Calculated properties

With PBEsol+D3, we obtain for Br₄ClNa₅ (I4/mmm, #139) an electron effective mass of 0.32 electron masses.
Calculations on CaCd₂P₂ (P-3m1, #164) (-1% biaxial strain in the (0001) plane) with PBE+D3 yield an electron effective mass of 0.11 electron masses.
Calculations on BiI₃ (P-3, #147) (+1.2% biaxial strain in the (0001) plane) with PBE+D3(BJ) yield an electron effective mass of 0.55 electron masses.
Calculations on ScBi2AlO6 (R3) with DFT (PBE) yield an electron effective mass of 1.00 electron masses.
With DFT (PBEsol), we obtain for CaGaLiP₂ (I-4m2, #119) an electron effective mass of 0.27 electron masses.
Calculations on HfO₄Zr (P2₁/m, #11) (-0.5% biaxial strain in the (010) plane) with DFT (PBE) (remark: doubtful: the differences between the cells may be largely numerical noise or rounding) yield an electron effective mass of 0.88 electron masses.
With optB86b-vdW, we obtain for As₃Ga₂In₄P₃ (Cm, #8) (-1% biaxial strain in the (001) plane) (remark: doubtful: the gap is so narrow that the bands may be inverted) an electron effective mass of 0.03 electron masses.
Calculations on BrI₂Rb₃ (P-3m1, #164) with DFT (PBE) yield an electron effective mass of 0.36 electron masses.
With DFT (PBEsol), we obtain for NbO₁₀TaV₂ (P4, #75) (+1.12% shear strain between [100] and [001]) (remark: doubtful) an electron effective mass of 0.94 electron masses.
Calculations on Mg2ZnO3 (C2/m) (-3% biaxial strain in the (010) plane, other dimensions held) with DFT (PBE) yield an electron effective mass of 0.31 electron masses.
Calculations on O₄ScTa (P-4m2, #115) (on the lattice of YTaO4) with r2SCAN meta-GGA (remark: doubtful) yield an electron effective mass of 0.74 electron masses.
With RPBE, we obtain for In₃O₆Sc (R3, #146) (on the lattice of In3AlO6) an electron effective mass of 0.29 electron masses.